| crystal | space group | method | calculated energy band gap [eV] |
|---|---|---|---|
| Ca4Zr4N7 | R3m | r2SCAN meta-GGA | 0.0 |
| Cl3O6Sb5 | R-3, #148 | HSE06 hybrid DFT | 4.6 |
| GeO8Zr3 | P-43m, #215 | HSE06 hybrid DFT | 5.7 |
| CaMg2Te3 | P63/mmc, #194 | HSE06 hybrid DFT | 2.2 |
| LiOH | P4/nmm | HSE06 hybrid DFT | 6.1 |
| Hf4N4PoTe | P2/c, #13 | HSEsol | 1.4 |
| AlSSi2 | P-3m1, #164 | HSE06 hybrid DFT | 1.1 |
| Ag2BiBrF4 | C2/m, #12 | HSE06 hybrid DFT | 2.2 |
| AlTe | R-3m, #166 | HSE06 hybrid DFT | 1.4 |
| Al2CsGaSb2Se2 | I-4m2, #119 | G0W0 with spin-orbit coupling | 1.4 |
| Ge6Si6AsS26 | P1 | r²SCANh | 1.4 |
| B4In2MgO12Ti | R-3, #148 | HSE06 hybrid DFT | 3.5 |